Computed values

* orthorhombic ZrTaFe in Imma, #74: r2SCAN Bader volume averaged over Zr sites 15.3 Å³, Bader volume averaged over Ta sites 19.9 Å³, Bader volume averaged over Fe sites 16.9 Å³